{"compound": "I abstraction from adsorbed cyclo[CH(SiI3)CHCHCHCH] giving adsorbed cyclo[CH(SiI2)CHCHCHCH] and adsorbed I on Ru/Si-terminated CsCl-type RuSi(110)", "method": "rev-vdW-DF2", "remark": "not checked against measurements", "reaction energy at infinite separation of the adsorbed species [eV]": -2.04}
{"compound": "gas-phase dissociative ionization e⁻ + NEt → CH3CHN + H⁺ + 2 e⁻", "system": "parent molecule: ethylnitrene", "method": "ωB97M-V//ωB97X-D3(BJ)", "remark": "not checked against measurements", "0 K thermochemical threshold energy [eV]": 14.72}
{"compound": "gas-phase electron-impact dissociative ionization e + AuCl(PH3) → AuCl⁺ + PH3 + 2e", "method": "CCSD(T)//ωB97X-D3(BJ)", "remark": "not checked against measurements", "0 K thermochemical threshold energy [eV]": 12.79}
{"compound": "the reaction Co(tmeda)* → Co(CH3N(CH2)CH2CH2N(CH3)CH3)* + H* on Co/Si-terminated CoSi(100)", "system": "tmeda: tetramethylethylenediamine", "method": "r²SCAN+rVV10//rev-vdW-DF2", "remark": "this method puts whole depositions too far uphill; the slab's lower magnetic state isn't used", "reaction energy at infinite separation of the adsorbed species [eV]": -0.21}
{"compound": "amorphous InGaZnO_x (In/Ga/Zn molar ratio 2/1/1)", "system": "O atom (neighbours Zn at 1.92 Å (which has 4 O), Zn at 2.08 Å (4 O), In at 2.14 Å (5 O), In at 2.15 Å (5 O); 3.33 Å from the defect) at an O vacancy (charge +2; the missing O was bonded to 3 In and 1 Zn; nearest metals Zn at 2.1 Å, In at 2.2 Å, In at 2.8 Å, In at 2.9 Å and Ga at 3.1 Å), broadening = 1 eV, energy calibrated to expt. ZnO peak", "method": "r²SCAN with half a core hole", "remark": "such values missed their lab check; a learned potential made the glass; includes a lasting rearrangement of the glass", "oxygen K-edge photoabsorption onset (defined by σ reaching 0.25 Mb) [eV]": 531.38, "O K-edge XAS intensity-weighted average energy (IWAE, 528–548 eV) [eV]": 538.82, "O K-edge XAS peak position (1st of 4 peaks) [eV]": 533.8, "energy position of oxygen K-edge XANES peak 2 of 4 [eV]": 539.0, "O K-edge photoabsorption peak location (no. 3 of 4) [eV]": 541.3, "4th peak energy in O K-XANES (of 4 peaks) [eV]": 544.3}
{"compound": "amorphous Al2O3 surface bearing 7.2 OH groups per nm²", "system": "reaction O-[C4H12NSi]* + AlMe3 → O-AlMe2* + [C4H12NSi]Me (AlMe3 = trimethylaluminium) at a full inhibitor layer of bis(dimethylamino)dimethylsilane (bound by SiMe2(NMe2)2 + H* → SiC4H12N* + C2H7N; 1.8 per nm²), less one molecule per cell,, at a gas pressure of 10 Pa, in a 1.11 nm² simulation cell", "method": "transition-state theory on r²SCAN+rVV10", "remark": "not checked against measurements; from a constrained structure, not a true saddle; one patch of a glass that a learned potential made; other bonds change too; the slab has a lower form; with estimated vibrations", "log10 of the net rate per site in s⁻¹ at 150 °C, ignoring competing reactions": -3.0, "log10 of the net rate per site in s⁻¹ at 250 °C, ignoring competing reactions": 0.1, "log10 of the net rate per site in s⁻¹ at 350 °C, ignoring competing reactions": 1.3}
{"compound": "Mg3Pd", "space_group": "P63/mmc", "system": "r2SCAN structure", "method": "PBEsol", "resistivity–mean free path product for transport along a, constant-λ approximation [×10⁻¹⁶ Ω m²]": 10.1, "resistivity–mean free path product for transport along c, constant-λ approximation [×10⁻¹⁶ Ω m²]": 9.03, "ρ×λ figure of merit (constant mean free path, from the isotropic average of the conductivity tensor) [×10⁻¹⁶ Ω m²]": 9.71}
{"compound": "gas-phase ion-pair formation e⁻ + Hnacnac → CH3NHCCHC(CH3)NCH3⁺ + CH3⁻ + e⁻", "system": "parent molecule: N,N'-dimethyl-2,4-pentanediimine (enamine)", "method": "ωB97M-V//ωB97X-D3(BJ)", "remark": "not checked against measurements", "0 K thermochemical threshold energy [eV]": 10.02}
{"compound": "(110)-oriented Mo with a (2×1) superstructure of O in threefold hollows (one O per two surface Mo atoms)", "system": "reaction BuSH → SBu* + H* (by S-H scission, with the H going to the surface's O; BuSH = butanethiol), 1.12 nm² of surface per supercell", "method": "RPBE//r²SCAN+rVV10", "remark": "not checked against measurements", "reaction energy before product desorption, relative to the separated reactants [eV]": -0.22}
{"compound": "fluorinated monoclinic ZrO2(-111), with 18.0 F per nm²", "system": "reaction Zr* + 4 F* + CH3OH(g) → Zr vacancy + ZrF3(OCH3)(g) + HF(g) at a top Zr atom (originally bonded to already come out onto the surface, 6.4 Å from its site, and has 6 F), in a rebuilt form of the surface, 1.33 nm² cell", "method": "ωB97M-V//r²SCAN+rVV10", "remark": "r2SCAN+rVV10 missed its lab check on which materials etch; the surface has many rebuilt forms, and lower ones may exist; the surface is metastable, as it has a lower form", "energy change of the overall reaction per etched atom [eV]": 2.89}
{"compound": "gas-phase dissociation Zn(allyl)Cl → Zn(allyl) + Cl", "method": "r²SCAN-D4//ωB97X-D3(BJ)", "remark": "not checked against measurements", "dissociation energy at 0 K [eV]": 4.48}
{"compound": "[In(C6H15NO3)(H2O)3]³⁺ in aqueous solution", "system": "capped octahedral, singlet, ligand bound by 3 alcohol OH and 1 amine N, protonated at coordinated alcohol O ×3; ligand, in any protonation state: triethanolamine", "method": "ωB97M-V/SMD//B3LYP-D4 with no outer waters", "IAO charge on In [e]": 1.56, "intrinsic atomic orbital charge on the triethanolamine ligand [e]": 0.89, "average intrinsic atomic orbital (IAO) charge per coordinated water molecule [e]": 0.18, "intrinsic atomic orbital (IAO) charge of the most positive hydrogen [e]": 0.441}
{"compound": "amorphous Si3N4 film surface with NH2 and NH site densities of 4.3 and 4.3 nm⁻², respectively", "system": "reaction N-H* + Ru(EtCp)(NC4H4) → N-Ru(NC4H4)* + EtCpH (Ru(EtCp)(NC4H4) = (ethylcyclopentadienyl)(pyrrolyl)ruthenium), at a gas pressure of 10 Pa, in a 1.16 nm² simulation cell", "method": "transition-state theory on ωB97M-V//r²SCAN+rVV10", "remark": "r2SCAN+rVV10 missed its lab check on sticking probabilities; a structure isn't fully relaxed; its edge-sharing tetrahedra may be unusually reactive; one patch of a glass that a learned potential made; the product can fall back, so it assumes a further step that takes 1 s; the slab has a lower form; with estimated vibrations", "log10 of the net rate per site in s⁻¹ at 150 °C, ignoring competing reactions": -29.0, "log10 of the net rate per site in s⁻¹ at 250 °C, ignoring competing reactions": -25.7, "log10 of the net rate per site in s⁻¹ at 350 °C, ignoring competing reactions": -21.3, "log10 of the net rate per site in s⁻¹ at 450 °C, ignoring competing reactions": -18.1}
{"compound": "α-cristobalite SiO2(101) surface with 4.9 single silanols/nm²", "system": "etch step (*O)SiF3 + HCl(g) → *OH + SiClF3(g) (HCl breaking the last Si-O back bond), simulation box with 1.63 nm² in-plane area", "method": "transition-state theory on HSE06-D3(BJ)//r²SCAN+rVV10", "remark": "r2SCAN+rVV10 missed its lab check on barriers", "log10(r/s⁻¹) for barrier crossing per vacant site from the gas at 1 Torr and 25 °C": -13.0, "log10(r/s⁻¹) for barrier crossing per vacant site from the gas at 1 Torr and 250 °C": -6.6, "log10(r/s⁻¹) for barrier crossing per vacant site from the gas at 1 Torr and 600 °C": -3.1, "decadic logarithm of the barrier-crossing rate constant in s⁻¹ from the adsorbed state at 25 °C": -9.5, "decadic logarithm of the barrier-crossing rate constant in s⁻¹ from the adsorbed state at 250 °C": -0.4, "decadic logarithm of the barrier-crossing rate constant in s⁻¹ from the adsorbed state at 600 °C": 4.4}
{"compound": "3.0×10²¹ cm⁻³ Bi-doped SiC (polytype 4H, P63mc, C-site dopant fraction 6.25%)", "system": "r2SCAN cell dimensions of the dopant-free crystal, periodic neutral dopants, h site 4-fold coordinated by Si, local point group 3m, spin-orbit effects excluded", "method": "LAK on r²SCAN geometries", "remark": "not checked against measurements; another form is close in energy, and other methods may prefer it; the valence band edge is ill-defined", "ΔE_VBM (doped − undoped, lowest sublevel, maj. spin) [eV]": -0.389, "spectral weight w of the lowest-lying sublevel of the majority-spin valence-band edge [%]": 67, "ΔE on doping, 2nd-lowest split VBM level (majority spin) [eV]": 2.316, "majority-spin spectral weight of the second-lowest VBM sublevel [%]": 20}
{"compound": "aqueous cleavage of the Ga-O bond of [Ga(OH)3-OSi(OH)3]⁻ (a cluster model of a silicate of Ga) by acid hydrolysis with H3O⁺", "system": "hydrolysis reaction, 3 additional explicit waters, etchant concentration 1 mol/L", "method": "ωB97M-V/SMD//B3LYP-D4", "remark": "this method missed its lab check; includes the metal's uptake of water; the metal may hold too few waters; forms with a further bridge, which can be much lower, were left out", "electronic energy of the entrance-channel complex relative to the separated-reactant asymptote [kJ mol⁻¹]": -105.4, "electronic energy of the Ga–O bond-breaking TS with respect to the isolated reactants [kJ mol⁻¹]": -67.4, "electronic energy of the exit-channel complex relative to the separated-reactant asymptote [kJ mol⁻¹]": -85.4}